## TaLi2NaO4 (#12)
SevenNet-l3i5 (machine-learned potential) results
remark: doubtful: the cell and its end members may not have kept one structure
energy of mixing from Li3TaO4 and Na3TaO4 in the C2/m structure: 28.73 meV/atom